First-principles data

## baddeleyite-type HfO2, nearest-neighbor S_O–Sr_Hf pair
PBE0 results
remark: S_O–Sr_Hf(+4) may not be converged; the host may rearrange around Sr_Hf(0)
binding energy Eb (S_O⁴⁺ + Sr_Hf⁰ -> (S_O–Sr_Hf)⁴⁺, > 0 is attractive): 3.74 eV